Computed values

According to r²SCAN, Pt3ScO6 [Cmmm] has a states at Fermi level with spin-orbit coupling of 0.27 per eV per atom and a cohesive energy with spin-orbit coupling of 4.98 eV/atom.
At the r²SCAN level, intermetallic CuAu2Zn6 [C2/m] shows an absorption of a small sphere in water (400 to 700 nm) of 12 μm²/μm³ and an absorption of a small sphere in water (700 to 1350 nm) of 2.4 μm²/μm³.